| compound | system | theory | remark | E<sub>B</sub>(Hf 4f7/2) (adsorbate-free surface E<sub>vac</sub> = 0, calibrated to one experimental line) [eV] |
|---|---|---|---|---|
| clean monoclinic HfO<sub>2</sub>(-111) slab | surface Hf atom (bonded to 6 O, and to N of the adsorbate; 0.9 Å below the adsorbate-free surface's top heavy atom; one of 3 alike) beside the adsorbed product of the step HfCp(NMe2)3 → Hf(C5H5)(NMe2)2* + NMe2*, coverage 0.76 per nm² | PBEsol ΔSCF on r2SCAN+rVV10 geometries | its lab check passed, but had no case like this; its calibration, in a metal, may not carry over; the product may have lower forms; less sure for a transition metal in a compound | 21.15 |